* hydroxylated (101) face of α-cristobalite SiO2 with 4.9 OH nm⁻² present as single silanols, band of the Si-O stretch of OH bonded to Si (mixed with the motion of the slab's own bonds; 2 modes per cell) at the reacting site after the step Hf-O-H* + SiCl4 → Hf-O-SiCl3* + HCl (earlier: HfCl4 binds at O-H and loses Cl as HCl, then H2O replaces the grafted group's Cl with OH, releasing HCl (three times)), 1.6 nm² supercell: r²SCAN+rVV10 (remark: such values missed their lab check in r2SCAN+rVV10; the product may have lower forms) lowest harmonic frequency in the band 949 1/cm, ω_harm (highest mode of the band) 979 1/cm